| crystal | space group | theory | volume [Å³/atom] |
|---|---|---|---|
| CaCu₂O₄ | #141 | r2SCAN+U+rVV10 | 12.6 |